{"formula": "Co2La", "sg": "Fd-3m, #227", "case": "moments aligned ferromagnetically", "xc": "vdW-DF-C09", "remark": "doubtful: it includes the strain energy of another functional's geometry", "formation energy from the elements [eV atom⁻¹]": -0.04}
{"formula": "SnTaCa2O6", "sg": "R3, #146", "xc": "DFT (PBEsol)", "formation energy from the elements [eV atom⁻¹]": -2.63}
{"formula": "Cd4PbS5", "sg": "I4/mmm, #139", "xc": "N12", "formation energy from the elements [eV atom⁻¹]": -0.38}
{"formula": "Sr2BaO3", "sg": "C2/c, #15", "xc": "HSE06 hybrid DFT", "formation energy from the elements [eV atom⁻¹]": -2.67}
{"formula": "C10H4Cl2N4Te4", "sg": "P21/c, #14", "xc": "DFT-LDA", "remark": "doubtful: it includes the strain energy of another functional's geometry", "formation energy from the elements [eV atom⁻¹]": 0.13}
{"formula": "Cu2YLaCa2Se6", "sg": "Pm, #6", "xc": "r2SCAN meta-GGA", "formation energy from the elements [eV atom⁻¹]": -1.74}
{"formula": "C2H4N4", "sg": "P21/c, #14", "xc": "DFT-LDA", "remark": "doubtful: it includes the strain energy of another functional's geometry", "formation energy from the elements [eV atom⁻¹]": -0.21}
{"formula": "BiPd6Pb", "sg": "Cmmm, #65", "case": "Cmmm ordering", "xc": "DFT (PBEsol)", "formation energy from the elements [eV atom⁻¹]": -0.28}